Computed values

Calculations on Zr3TiO8 in P-43m with rigid-ion Morse (force field) yield a volume of 11.1 Å³ per atom.

Calculations on Cs3Ga3SbAs2H3 in R3, No. 146 with PET-MAD-S 1.6 (machine-learned potential) yield a volume of 25.5 Å³ per atom.

With r²SCAN, we obtain for Na2TaBiO6 in R3, No. 146 ((10-10)-plane biaxial strain: -1.6%) an energy relative to the unstrained cell of 5.273 meV/atom and a mean in-plane stress, positive in tension of -4.292 GPa.

With PBEsol+D3(BJ), we obtain for Ag2CdGeS4 in I-4, No. 82 ((001)-plane biaxial strain: +0.75%) a volume of 21.8 Å³ per atom.

With GFN1-xTB (tight binding), we obtain for Si3Ge2Sn in I-4m2 a shear modulus (Hill average) of 33.49 GPa, a Young's modulus (Hill average) of 87.84 GPa, an elastic constant C11 of 131.0 GPa, an elastic constant C12 of 41.39 GPa, an elastic constant C13 of 60.34 GPa and an elastic constant C33 of 112.3 GPa.

Calculations on Ba3La2Y2O9 in R3, No. 146 with MACE-MPA-0 (machine-learned potential) yield a volume of 18.9 Å³ per atom.

With HSE06, we obtain for ScSb2Se3SBr in Cm, No. 8 a theoretical band gap of 1.79 eV.

With LDA, we obtain for Ge3Se4O2 in P1, No. 1 (remark: doubtful: it includes the strain energy of another functional's geometry) an energy of formation of -0.62 eV per atom.